DFT results

monoclinic Li4Cl3Br [C2/m] by PET-OMat-S (machine-learned potential) -> bulk modulus 29 GPa
trigonal B6N3AsP2 [P31m] by GFN1-xTB (tight binding) -> bulk modulus 211 GPa
In2AlGaSb4 [I-42m] by PBE+D3(BJ) -> bulk modulus 42 GPa
orthorhombic Nb2AsP [Imm2] by PET-OMat-S (machine-learned potential) -> bulk modulus 172 GPa
orthorhombic Hf2TaNbTi4O16 [Imm2] by MACE-MPA-0 (machine-learned potential) -> bulk modulus 181 GPa
Ru [Fm-3m] by DFT-PBE -> bulk modulus 309 GPa; vs experimental value: Ru (hcp, P63/mmc): bulk modulus 320.8 GPa
CdZnGe2O6 [R3] by DFT-PBE -> bulk modulus 97 GPa
monoclinic Ga2AlAs2N [Pm] by PET-OMat-S (machine-learned potential) -> bulk modulus 81 GPa
monoclinic Ba4Cl3F5 [Pm] by DFT-PBEsol -> bulk modulus 37 GPa
tetragonal Cd4Te2SeS [P-42m] by SevenNet-l3i5 (machine-learned potential) -> bulk modulus 40 GPa
RhCo3Ni [Imm2] by MACE-MPA-0 (machine-learned potential) -> bulk modulus 207 GPa
orthorhombic AuCuSn2 [Pnnm] by MACE-MPA-0 (machine-learned potential) -> bulk modulus 74 GPa
tetragonal LaEuP2O8 [I-4m2] by PET-OMat-S (machine-learned potential) -> bulk modulus 104 GPa
trigonal InGa3Al2P6 [P3m1] by PET-OMat-S (machine-learned potential) -> bulk modulus 74 GPa
trigonal K2Bi2SnS6 [P-31m] by MACE-MPA-0 (machine-learned potential) -> bulk modulus 26 GPa
monoclinic Na4TiSnO6 [C2] by MACE-MPA-0 (machine-learned potential) -> bulk modulus 83 GPa
Gd4Lu3ScO12 [P-1] by SevenNet-l3i5 (machine-learned potential) -> bulk modulus 150 GPa
orthorhombic In4GaSb4P [Imm2] by PET-OMAD-S (machine-learned potential) -> bulk modulus 45 GPa
monoclinic BiSb3Se3Te3 [Cm] by PET-OMat-S+D3(BJ) (machine-learned potential) -> bulk modulus 31 GPa
orthorhombic Ta2NbCN2 [Amm2] by PET-MAD-S 1.6 (machine-learned potential) -> bulk modulus 271 GPa
orthorhombic RbK3Hg2O4 [Amm2] by MACE-MPA-0 (machine-learned potential) -> bulk modulus 30 GPa
hexagonal La2AgCuSi2 [P-6m2] by MACE-MPA-0 (machine-learned potential) -> bulk modulus 59 GPa
CsKRb2Zr2F12 [P3m1] by PET-MAD-S 1.6 (machine-learned potential) -> bulk modulus 28 GPa
In4PSbAs2 [Pmm2] by PET-OMat-S (machine-learned potential) -> bulk modulus 46 GPa
trigonal SrZnAlSi2 [P3m1] by SevenNet-l3i5 (machine-learned potential) -> bulk modulus 54 GPa
trigonal SrBaPbF6 [P3m1] by DFT-PBEsol -> bulk modulus 69 GPa
AlB2-type yttrium diboride by DFT-r2SCAN -> bulk modulus 167 GPa
monoclinic Hf3TiSe8 [C2/m] by PET-MAD-S 1.6+D3(BJ) (machine-learned potential) -> bulk modulus 36 GPa
trigonal Mg3Si2GeN6 [P31m] by PET-OMAD-S (machine-learned potential) -> bulk modulus 149 GPa
RhAuPb4 [I422] by PET-OMat-S (machine-learned potential) -> bulk modulus 61 GPa
monoclinic YScAlN3 [P2/m] by DFT-PBEsol -> bulk modulus 203 GPa
In4AlP3As2 [R3m] by PET-OMat-S (machine-learned potential) -> bulk modulus 57 GPa